Simulation summary

Q: What does HSE06 give for Sb substituting for S in chalcopyrite CuAlS2 [I-42d] (1 in 16)?
A: The theoretical maximum bandgap in the neighbourhood of the Fermi energy is 1.385 eV, the theoretical gap between the highest occupied and lowest unoccupied levels is 0.000 eV, the total magnetization of the cell is 1 Bohr magnetons and the largest local spin magnetic moment μ_spin is 0.381 Bohr magnetons.
Measurements on undoped CuAlS2 (chalcopyrite, I-42d) find a band gap of 3.49 eV.

Q: What does r2SCAN+rVV10+SOC give for Sc3In2Te6(110) [C2/m, no. 12] (film 11.9 angstroms in thickness)?
A: The electron affinity (EA) is 4.66 eV.